DFT results

Calculations on Ir(CH2CHCH2)(CO)(ads) on Ir(100) with r²SCAN+rVV10//rev-vdW-DF2 (remark: the same calculation in rev-vdW-DF2 missed its lab check) yield a formation energy (reference phases: Ir(s), CH4(g), H2O(g), H2(g)) of 2.89 eV.